ordered W<sub>0.75</sub>Mo<sub>0.25</sub>B in Amm2 by DFT (r2SCAN) -> shear modulus 208.2 GPa, E 521 GPa
Fe3Co in R-3m by DFT (r2SCAN) -> largest atomic magnetic moment 2.95 Bohr magnetons, volume magnetization μ<sub>0M</sub> 2.49 T, unsigned degree of spin polarisation at E<sub>F</sub> 30 %, ferromagnetic stabilization energy relative to the lowest competing magnetic order 157 meV per magnetic atom [lab value: Fe3Co (phase not stated): saturation magnetisation 2.504 T (298 K)]